Simulation summary

Q: What does r2SCAN + Landauer transport give for fcc Cu Σ5 (210)[001] symmetric tilt grain boundary with Mo segregant (substituting for Cu, 1.17 solute atoms per nm²) (remark: this method missed its lab check on pure metals' clean boundaries; what a magnetic solute adds depends strongly on the functional; the functionals differ on the solute's moment; may not be converged)?
A: The excess specific resistance relative to the clean boundary is 0.257 fΩ m², the specific resistance is 0.398 fΩ m², the mean electron reflectance is 31.5 % and the G/A (Landauer) is 0.7924 ×10¹⁵ S/m².

Task: estimate the r²SCAN result for Crᵢ diffusion in tetragonal Al1 N2 Ti1 (space group I4₁/amd, #141) (an ordered alloy) (remark: not checked against measurements).
Answer: energy barrier for migration parallel to [001] 0.43 eV, migration barrier in all three dimensions 0.66 eV and dissolution energy of Cr at the rate-limiting saddle point (reference: bulk chromium) 9.25 eV

Task: estimate the r²SCAN result for a Ga atom (bonded to 4 O at 1.85 to 1.89 Å) in amorphous gallium-zinc oxide (2:1 Ga:Zn) (defect-free, quenched sample 8) (remark: such values missed their lab check; a learned potential made the glass).
Answer: ⁷¹Ga QCC (C_Q) 13.7 MHz and quadrupolar asymmetry 0.39

Q: What does r2SCAN on HSE06 geometries give for a complex of the oxygen vacancy and the oxygen vacancy (VO–VO) in zircon-type ZrSiO₄ (charge -3, spin 1/2, about C1 symmetry, nucleus: Si with 3 O at 1.70 to 1.73 Å, 2.75 Å from the atom with the most spin) (remark: the isotropic part lacks core polarization)?
A: The A_iso(²⁹Si) is 54.0 MHz and the anisotropic ²⁹Si hyperfine constant b (A∥ = a + 2b) is -7.77 MHz.